transition-state theory on rev-vdW-DF2//r2SCAN+rVV10 (no better than guessing on published processes) predicts that the initial uptake of tricarbonyl(cycloheptatriene)molybdenum after the inhibitor (dimethylamino)trimethylsilane (100 Pa; a layer with a one-molecule gap in each cell wherever it stays) on uncovered Mo(110) vs. NH₂/NH-terminated amorphous Si₃N₄ (4.3 and 4.3 per nm² respectively) (precursor at 10 Pa) (remark: this method missed its lab check on sticking probabilities; first steps on ideal surfaces, not a film's selectivity; one patch of a glass that a learned potential made; the slab has a lower form; this approach missed its lab check on selectivity; uptake on Mo(110) may be too high) has a log10 of the uptake rate ratio of Mo(110) to Si₃N₄ at 150 °C of 15.4, a log10 of the uptake rate ratio of Mo(110) to Si₃N₄ at 250 °C of 13.5 and a log10 of the uptake rate ratio of Mo(110) to Si₃N₄ at 350 °C of 12.2.